First-principles data

1. Sb2Te2Se (Cm): rev-vdW-DF2 density ρ 6.15 g cm⁻³, energy relative to the most stable decomposition products 38 meV atom⁻¹
2. Ba<sub>4</sub>Pt<sub>3</sub>Si (Amm2): r2SCAN density ρ 7.73 g cm⁻³, energy relative to the most stable decomposition products 124 meV atom⁻¹, cohesive energy of the solid 4.51 eV per atom, total density of states (TDOS) at E<sub>F</sub> 0.73 per eV per atom
3. olivine-type Mg<sub>2</sub>SnS<sub>4</sub>: r2SCAN density ρ 3.21 g cm⁻³, energy relative to the most stable decomposition products 10 meV atom⁻¹, cohesive energy of the solid 3.80 eV per atom; vs measured: density = 3.237 g/cm³ (orthorhombic, single crystal, calculated from X-ray cell)
4. NdPt<sub>4</sub>B (P6/mmm): r2SCAN+rVV10 density ρ 15.89 g cm⁻³, energy relative to the most stable decomposition products 0 meV atom⁻¹, total density of states (TDOS) at E<sub>F</sub> 0.29 per eV per atom
5. Ti3C2O2 (R-3m): r2SCAN+rVV10 density ρ 4.41 g cm⁻³, energy relative to the most stable decomposition products 136 meV atom⁻¹, cohesive energy of the solid 7.03 eV per atom, total density of states (TDOS) at E<sub>F</sub> 0.11 per eV per atom
6. Cu<sub>3</sub>InCl<sub>6</sub> (P31m): rev-vdW-DF2 density ρ 3.66 g cm⁻³, energy relative to the most stable decomposition products 76 meV atom⁻¹
7. BaPb4Se5 (I4/m): r2SCAN+rVV10 density ρ 7.42 g cm⁻³, energy relative to the most stable decomposition products 11 meV atom⁻¹, cohesive energy of the solid 3.80 eV per atom
8. CaRu<sub>2</sub> (Fd-3m): r2SCAN density ρ 7.49 g cm⁻³, energy relative to the most stable decomposition products 99 meV atom⁻¹, cohesive energy of the solid 4.79 eV per atom, total density of states (TDOS) at E<sub>F</sub> 0.86 per eV per atom